Crystal	Case	Functional	Remark	Gallium-71 quadrupolar coupling C_Q [MHz]	Asymmetry parameter of the nuclear quadrupole interaction
InGaZnO₄ in a low-density amorphous state at 5.24 g/cm³	Ga atom (neighbours O at 1.85, 1.85, 1.86 and 1.93 Å; nearest metal Ga at 3.02 Å; 2.45 Å from the defect) at interstitial H (charge +1; as a hydroxyl; nearest metals Ga at 2.5 Å, Zn at 2.7 Å, In at 2.9 Å, Ga at 3.0 Å and In at 3.0 Å)	LAK on r2SCAN geometries	such values missed their lab check; a learned potential made the glass	21.1	0.46